{"compound": "AsCuK2 (0 1 0)", "space_group": "Cmcm", "system": "15.2 Å film", "method": "DFT-PBE", "specific surface energy [J m⁻²]": 0.53}
{"compound": "NiPtW (0 1 0)", "space_group": "Imm2", "system": "3.8 Å film", "method": "PET-OMat-S (machine-learned potential)", "specific surface energy [J m⁻²]": 2.69}
{"compound": "PtSSi (0 0 1)", "space_group": "P2_13", "system": "5.8 Å film", "method": "vdW-DF-cx", "remark": "doubtful: it includes the strain energy of another functional's geometry", "specific surface energy [J m⁻²]": 0.72}
{"compound": "In3Al2GaP3As3", "space_group": "Cm", "system": "(010) surface, 18.4 Å film", "method": "PET-OMAD-S (machine-learned potential)", "specific surface energy [J m⁻²]": 0.73}